rev-vdW-DF2 run on WSeTe (space group P-3m1) finished: formation energy = -0.27 eV/atom
DFT (LDA) run on silver bromide (AgBr) (space group #216), +1.5% biaxial strain in the (001) plane finished: calculated direct band gap = 0.813 eV; vs experiment: unstrained AgBr (phase not stated): smallest direct gap = 4.44 eV (4.2 K, exciton peak plus binding energy, optical absorption)
DFT-PBEsol run on Sr2TiNbO6 (space group #123), +1.6% biaxial strain in the (100) plane finished: volume per atom = 12.7 A^3/atom
AM05 run on PtCoSi2 (space group #31) finished: calculated band gap Eg = 0.00 eV
MACE-MPA-0 (machine-learned potential) run on PdRuCo4Pt2 (space group P2/m) finished: G_VRH = 106.7 GPa, E_VRH = 274.6 GPa
DFT-PBE run on W2MoO9 (space group #65) finished: lowest zone-centre optic mode frequency (negative when imaginary) = -414.4 cm^-1
PBEsol+D3 run on cubic perovskite CsHgCl3, +1.5% uniaxial strain along [110], other dimensions held (remark: without LO-TO splitting) finished: highest Γ-point phonon frequency = 238 cm^-1
PET-OMat-S (machine-learned potential) run on SrAsFeReO6 (space group #146) finished: lowest zone-centre optic mode frequency (negative when imaginary) = 62.29 cm^-1
HSE06@PBE run on anti-Ruddlesden-Popper Ca4Sb2O finished: calculated direct band gap = 2.002 eV
DFT-PBEsol run on ordered HgS0.5Se0.5 (space group #156), on the lattice of Cd2SSe finished: lowest zone-centre optic mode frequency (negative when imaginary) = 15.69 cm^-1
DFT-PBEsol run on Ni9Al2Ge (space group #123), +1.5% biaxial strain in the (100) plane (remark: doubtful) finished: D(E) averaged from about 0.4 eV below to about 0.4 eV above EF = 0.785 states/eV per atom, electron spin polarization in an energy window around EF = -21.89 %
PET-OMat-S (machine-learned potential) run on ordered PdGe0.25Si0.75 (space group #6) finished: volume per atom = 15.5 A^3/atom
PBE+D3 run on LiCaInF6 (space group P-31c), on the lattice of LiCaGaF6 finished: calculated band gap Eg = 5.75 eV
DFT-PBE run on GdGa2AlO6 (space group #8), at 3 GPa finished: largest atomic spin magnetic moment = 6.769 Bohr magnetons
DFT-PBE run on HfSi3C4 (space group #156) finished: electron effective mass = 0.45 mₑ
LDA (VWN) run on ordered Ta0.25Nb0.75N (space group #5), C2 order with 38% unlike pairs (remark: doubtful: it includes the strain energy of another functional's geometry) finished: energy per atom referenced to the C2-ordered phase with 50% unlike pairs = -0.165 meV atom⁻¹
DFT-PBE run on Sc5In2N7 (space group C2/m), C2/m order with 48% unlike pairs finished: calculated direct band gap = 1.324 eV
GFN1-xTB (tight binding) run on GeSi2N4 (space group #6), -1.5% biaxial strain in the (100) plane finished: hole effective mass mh* harmonically averaged over directions = 2.076 mₑ, strain energy = 5.016 meV atom⁻¹, average in-plane stress (σxx + σyy)/2 (tensile > 0) = -4.590 GPa
DFT-PBEsol run on InScZnO4 (space group R3m), +3% uniaxial strain along [1-100] finished: hole effective mass mh* harmonically averaged over directions = 2.018 mₑ, strain energy = 4.676 meV atom⁻¹, longitudinal stress in uniaxial tension (+) or compression (−) = 4.254 GPa
DFT-PBE run on NaAlSi (space group P4/nmm) (remark: without LO-TO splitting) finished: highest Γ-point phonon frequency = 394 cm^-1
MS2 run on ordered PdGe0.5Si0.5 (space group #11) finished: calculated band gap Eg = 0.00 eV
HSE06@PBE run on Rb2PbO3 (space group Cmc21), -3% biaxial strain in the (001) plane finished: calculated band gap Eg = 2.73 eV
MACE-MPA-0 (machine-learned potential) run on hexagonal molybdenum phosphide, -3% uniaxial strain along [11-20] finished: lowest zone-centre optic mode frequency (negative when imaginary) = 207.1 cm^-1
PET-OMat-S+D3(BJ) (machine-learned potential) run on Na4Ag4SeSTe2 (space group I4mm), +1.2% biaxial strain in the (001) plane finished: volume per atom = 22.5 A^3/atom